Simulation summary

Calculations on tetragonal FrLiHgSe$_2$ (No. 119) with PBEsol yield a direction-averaged hole mass m$_h$ (harmonic mean) of 0.295 mₑ, an arithmetic mean of the Voigt and Reuss shear moduli of 15.01 GPa, a Young's modulus (Voigt–Reuss–Hill average) of 37.58 GPa, a single-crystal elastic constant C11 of 54.45 GPa and a single-crystal elastic constant C12 of 10.47 GPa.

With PBEsol, we obtain for Sr2PbO4 (P21/c) (remark: doubtful: two programs disagree under PBEsol) a direction-averaged hole mass m$_h$ (harmonic mean) of 4.535 mₑ.